According to GW (G₀W₀@PBEsol), Bi substituting for As in Ca5As4P4 in C2/m (1 in 8) has a theoretical maximum gap around the Fermi energy of 1.376 eV and a theoretical energy separation between the highest filled and lowest empty states of 1.376 eV.
At the HISS level, the Al4AsGaSb4 (11-20) surface in R3m (d_slab = 8.6 Å) (remark: doubtful: it includes the strain energy of another functional's geometry) shows an E_surf of 0.65 J m-2.
At the TASK level, Pb substituting for La (site 1 of 2) in cubic La2O3 in Ia-3 (1 in 16) shows a cell spin magnetic moment of 0.999 Bohr magnetons and a maximum site-projected spin moment of 0.237 Bohr magnetons.
According to r2SCAN, La3Pt4Zn4 in C2/m has a unit-cell parameter a of 8.567 angstrom, a b lattice parameter of 14.45 angstrom and a c lattice constant of 4.143 angstrom.
According to PBEsol, the neutral point defect Mg_Ti in MgTiZn6 in P4/mmm (32 atoms per supercell) has an average DOS within approximately ±0.4 eV of the Fermi level of 0.453 states/eV per atom.
According to CAM-B3LYP, Hg2S2SeTeZn2 in Cm has a theoretical energy band gap of 3.13 eV.
At the r2SCAN level, the point defect Nb_Hf in F6HfMn in R-3 (1 out of 4) shows an average nearest-neighbor distance at the 6-coordinate dopant site of 1.988 angstrom.
According to HSEsol, In2SnTe in I-42d has a theoretical energy separation between the highest filled and lowest empty states of 0.196 eV.
According to PBEsol, the (11-20) surface of CaZrNi2Sb2 in R3m (6.5 Å film) has an E_surf of 1.41 J m-2.
According to HSE06, the neutral point defect V_W (site 1 of 2) in MoSi10Ta2W2 in Fmm2 (45-site supercell, all Δμ = 0 relative to the elemental phases) (remark: doubtful: it includes the strain energy of another functional's geometry) has an energy of formation of 4.47 eV.
At the PBEsol level, the neutral point defect V_Mn in Fe2MnNi in P-6m2 (36-site supercell, all Δμ = 0 relative to the elemental phases) (remark: doubtful) shows an energy of formation of 2.60 eV.
According to LDA, AgSb4Sn5 in Fmmm has an average DOS within approximately ±0.4 eV of the Fermi level of 0.493 states/eV per atom.